Computed values

* β-Si3N4(0001) with 6.0 OH and 6.0 NH per nm², etch step (*N)2(*NH)Si(OH) + HF(g) → (*N)(*NH)SiF(OH) + *NH (HF breaking the Si-N back bond (to *N), with a neighbouring group of the surface as the proton's relay), 1.50 nm² cell: r2SCAN+rVV10 (remark: one edge is a state of the slab's back; the surface is metastable, as it has a lower form) vacuum-referenced highest occupied eigenvalue of the slab prior to the step -6.62 eV, vacuum-aligned LUMO level of the starting slab -2.00 eV
* BuNH2 adsorbed on Co(0001), with a full layer of H in fcc hollows, intact molecule, surface coverage 1.19 nm^-2: vdW-DF2 (remark: not checked against measurements) binding energy to the surface (negative if bound) -0.47 eV
* bixbyite diindium trioxide, V_In-Mg_In pair, charge 0, spin 1, on the In site with 6 O at a mean 2.18 Å and the In site with 6 O at a mean 2.19 Å, about C1 symmetry, nucleus: Mg with 5 O at 2.00 to 2.16 Å, part of the defect, 2.84 Å from the atom with the most spin: PBEsol on HSE06 geometries C_Q(²⁵Mg) 8.45 MHz, atomic spin population (Voronoi partitioning) 0.003 electrons
* amorphous In-Ga-Zn oxide (In:Ga:Zn = 2:1:1), In atom (bonded to 5 O; to 6 O without the defect; 3.52 Å from the defect) at an O vacancy holding one H (charge +1; as H on metal; the missing O was bonded to 1 In and 2 Ga; nearest metals In at 1.9 Å, Ga at 2.4 Å, Ga at 2.7 Å, Zn at 3.2 Å and Zn at 3.3 Å): LAK on r2SCAN geometries (remark: such values missed their lab check, which had only other elements; a learned potential made the glass) C_Q(¹¹⁵In) -202 MHz
* am-Ga2O3, Ga atom (neighbours O at 1.84, 1.87, 1.87 and 1.89 Å; nearest metal Ga at 3.09 Å; 4.93 Å from the defect) at an O vacancy holding one H (charge 0; as H on metal; the missing O was bonded to 3 Ga; nearest metals Ga at 1.9 Å, Ga at 2.0 Å, Ga at 3.0 Å, Ga at 3.0 Å and Ga at 3.0 Å): DFT-r2SCAN (remark: not checked against measurements; a learned potential made the glass; this method's Ga and In couplings were 30 to 70% too small in two measured radicals; the isotropic part lacks core polarization; this form is never the stable one in HSE06) isotropic average Tr(A)/3 of the ⁶⁹Ga hyperfine tensor 177 MHz, smallest-magnitude ⁶⁹Ga A-tensor principal value 173 MHz, principal ⁶⁹Ga HFCC (middle in magnitude) 173 MHz, largest-magnitude ⁶⁹Ga A-tensor principal component 184 MHz
* rutile GeO2 (P42/mnm), Si migration by the vacancy mechanism, path: the lowest for long-range travel along one line, on Ge's site, paired with a vacancy of Ge, charge -4: DFT-PBEsol (remark: a rival form or path lies close; not checked against measurements) activation volume for migration (positive when the barrier increases with pressure) 6.3 Å³, strain derivative of the migration barrier for biaxial strain in the (001) plane (tensile positive) -158 meV/%, dE_m/dε (uniaxial stress ∥ [100], tensile ε > 0) -39 meV/%
* near-interface H interstitial in Si3N4/Si(001), Δz = 0.5 Å into Si from interface 1, 1 N bonded in the +1 state, 2 Si in the -1 state: DFT-HSE06 (remark: one site in one model; a metastable level; the H stays a proton, with its electrons on the stack's own atoms; this method missed its lab check; includes rebonding) mass-weighted atomic displacement on charge capture or emission, ΔQ (0/-1) 9.8 amu^½ Å
* Mo(NtBu)2(NMe2)2 adsorbed on bare W(110), intact molecule, surface coverage 0.67 nm^-2: r2SCAN+rVV10 (remark: partly dissociated, with a bond stretched by over 18%; at best metastable, as a reacted form is lower in r2SCAN+rVV10) shortest interfacial Mo-W bond, adsorbate Mo to substrate W 2.54 Å, shortest interfacial N-W bond, adsorbate N to substrate W 1.97 Å, shortest interfacial H-W bond, adsorbate H to substrate W 2.07 Å, largest change in Mo-N bond length on adsorption 0.414 Å, largest change in C-N bond length on adsorption 0.067 Å, largest change in C-H bond length on adsorption 0.033 Å
* P21/c HfO2 with 3.12% of the cations replaced by Ca, charge-balanced by O vacancies at 1.56% site concentration, epitaxial constraint: polar phase (001), biaxial strain -3%, orientation of lowest energy for this phase, 1 SQS, Hf31CaO63: r2SCAN+rVV10 mean Bader net atomic charge on calcium 1.56 e, mean Bader net atomic charge on hafnium 2.71 e, mean Bader net atomic charge on oxygen -1.36 e
* CuAu-I ordered In0.5Ga0.5As, point defect Sn_In, alloy with ordered site occupancies, energetically preferred defect structure taken separately for each charge: DD-r2SCAN (remark: not checked against measurements) lowest principal value of the elastic dipole tensor for q = +1, E_F = E_VBM (positive = expansive) -1.2 eV, intermediate principal double-force moment of the defect (elastic dipole, positive = expansive), charge +1, Fermi level at the top of the valence band 2.1 eV, elastic dipole tensor, max. principal value (q = +1, E_F at VBM, > 0 for expansion) 2.1 eV
* CuAl2 (I4/mcm), Ge on Cu's site: RPBE (remark: not checked against measurements) defect formation energy relative to the lowest-energy Ge site at the Cu-rich limit where a native defect becomes spontaneous 1.12 eV, defect formation energy relative to the lowest-energy Ge site at the Al-rich limit where a native defect becomes spontaneous 0.00 eV, defect formation energy relative to the lowest-energy Ge site, with chemical potentials halfway between their extremes 0.55 eV
* bare Ru(0001), reaction [C5H6O2]H* + Ru(EtCp)2 → [C5H6O2]Ru(EtCp)* + EtCpH (Ru(EtCp)2 = bis(ethylcyclopentadienyl)ruthenium) at a full inhibitor layer of acetylacetone (enol) (bound by Hacac → C5H7O2* + ½ H2; 2.5 per nm²), 1.57 nm² cell, gas at 10 Pa: transition-state theory on rev-vdW-DF2//r2SCAN+rVV10 (remark: not checked against measurements; the product can fall back, so it assumes a further step that takes 1 s; with estimated vibrations) log₁₀ of the net reaction rate per surface site (s⁻¹) at 150 °C, side reactions ignored -22.0, log₁₀ of the net reaction rate per surface site (s⁻¹) at 250 °C, side reactions ignored -20.0, log₁₀ of the net reaction rate per surface site (s⁻¹) at 350 °C, side reactions ignored -16.7
* slab model of the monoclinic ZrO2 (001) surface (P21/c, free-standing, 4 cation layers), clean slab with optimized in-plane lattice vectors, areas as cleaved: LDA on r2SCAN+rVV10 geometries (remark: not checked against measurements; the film left that phase as it relaxed, and what it became depends on the search) surface excess energy per unit area relative to the parent crystal, averaged over both sides 1.187 J m⁻², energy with respect to the bulk monoclinic (P21/c) phase 497.3 meV per cation, unsigned vacuum potential jump ΔV_vac between opposite faces 0.00 eV
* 5-layer stack of WSe2 in AbA BcB CbC AcA CaC stacking, stacking listed bottom to top, anions in uppercase: r2SCAN+rVV10 (remark: not checked against measurements) average electrostatic potential at the atoms of layer 5 relative to those of layer 4 (layers numbered from the bottom) -6.8 mV, Δn_e transferred upwards from layer 4 to layer 5 0.11 ×10¹² cm⁻²
* clean Si0.25Ge0.75(001)-2×1, band of the rock of GeH3 bonded to Si (mixed with the motion of the slab's own bonds; 2 modes per cell) at the reacting site after the step GeH4(g) → GeH3* + H* (at the two atoms of one dimer (bare Si and bare Si)), cell covering 2.5 square nanometres: DFT-PBEsol (remark: not checked against measurements; the product may have lower forms) infrared intensity per cell for polarization perpendicular to the surface 0.8 km/mol
* gaseous AlMe2(OMe2), name: (dimethyl ether)dimethylaluminium: ωB97M-V//ωB97X-D3(BJ) (remark: not checked against measurements) adiabatic EA with the anion optimized to a complex of weakly interacting fragments 0.46 eV
* methylated amorphous SiO2 (a model of SiOCH), with 2.8 Si-CH3 and 1.4 OH per nm², inhibitor layer of 1,2,4-triazole (bound by triazole + OH* → C2H2N3* + H2O), 1.45 nm² cell: HSE06-D3(BJ)//r2SCAN+rVV10 (remark: r2SCAN+rVV10 missed its lab check on layers' densities and losses; another form might fill its gaps; one patch of a glass that a learned potential made; the slab may have a lower form; this layer may not form) saturation coverage θ_sat (filled until no sites remain or further molecules gain over 0.6 eV less than the first) 0.7 molecules per nm²
* wurtzite Al0.67Sc0.33N(0001) film sandwiched between Ti-terminated TiN(111) electrodes under short-circuit conditions, 8 cation planes thick, ordered alloy with zigzag chains of the rarer cation, at -1% biaxial strain, rock-salt TiN strained to fit the film, abrupt single-domain model: TASK on r2SCAN+rVV10 geometries (remark: not checked against measurements; the electrode is strained by up to 6.5%) E_z in the film (+z along the out-of-plane polarization) 6.8 MV/cm
* SiCl4 adsorbed on the amorphous InGaZnO4 surface carrying 6.9 OH per square nanometre, coverage 0.86 per nm², reacted: split into SiCl3 (on O) and Cl (on Ga), 1 Si-Cl bond opened: ωB97M-V//r2SCAN+rVV10 (remark: not checked against measurements; one small patch, and a learned potential made the glass; the surface is metastable, as it has a lower form; other products may be lower) reactive adsorption energy E_ads vs. gas-phase adsorbate (more negative = stronger binding) -2.59 eV
* alpha-germanium, point defect K_i: DD-RSH-CAM (remark: a lower state may be missing; this method missed its lab check) max. stable charge state q 1 e, q_min (lowest stable charge state) 0.00 e
* diamond cubic elemental silicon, V_Si-Te_Si pair, charge +1, spin 1/2, about Cs symmetry, nucleus: Si with 3 Si at 2.34 Å, with the most spin: r2SCAN on HSE06 geometries atomic spin population (Voronoi partitioning) 0.519 electrons
* SiBrCH3(ads) → CH3(ads) + SiBr(ads) on hexagonal MoSi2(10-11) (Si termination): RPBE//rev-vdW-DF2 activation barrier relative to the adsorbed reactant 1.19 eV
* Pca2₁ HfO2 with 6.25% In on cation sites, compensated by vacancies on 1.56% of O sites, stress-free, Hf30In2O63 SQS supercell, one configuration: DFT-PBEsol (remark: not checked against measurements) Hill-averaged bulk modulus 216 GPa, Hill-averaged shear modulus 105 GPa
* a 2-atom Ni cluster on Ag(111), lowest form found, unreacted with the surface: r2SCAN+rVV10 (remark: this method missed its lab check) binding energy per atom relative to isolated adatoms (positive = bound) 0.27 eV, energy cost of splitting off one atom as an isolated adatom 0.54 eV, per-atom energy with the bulk metal as zero 1.97 eV, per-atom atomization energy of the supported cluster, to free atoms and the bare surface 2.88 eV